Formula & Functional & Remark & 0 K thermochemical limit for the reaction [eV] \\
\hline
gas-phase dissociative ionization e⁻ + ScCp2Br → ScCp2 + Br⁺ + 2 e⁻ & ωB97M-V//ωB97X-D3(BJ) & not checked against measurements & 15.97 \\
gas-phase dissociative electron attachment e⁻ + SeMe(tBu) → Se(tBu)⁻ + CH3 & B2GP-PLYP-D3(BJ)//ωB97X-D3(BJ) & not checked against measurements & 0.73 \\
gas-phase dissociative ionization e⁻ + ScCp2H → ScCpH + Cp⁺ + 2 e⁻ & B2GP-PLYP-D3(BJ)//ωB97X-D3(BJ) & not checked against measurements & 12.87 \\
the gas-phase dissociative ionization e⁻ + Fe(CO)4(PF3) → Fe(CO)3(PF3)⁺ + CO + 2 e⁻ & PBE0-D3(BJ)//ωB97X-D3(BJ) & not checked against measurements; the double hybrid and the other functionals disagree; a ground state's spin is unsure & 8.98 \\